r2SCAN+rVV10 run on pristine W(110), isopropoxodimethylaluminium adsorbed, A = 1.13 nm² per cell finished: shortest distance from the molecule's O to the surface's W = 2.08 Å, shortest distance from the molecule's Al to the surface's W = 2.77 Å, shortest distance from the molecule's C to the surface's W = 2.50 Å, elongation of the molecule's most stretched Al-O bond on adsorption = 8 %, net Bader charge of the adsorbed molecule = 0.01 e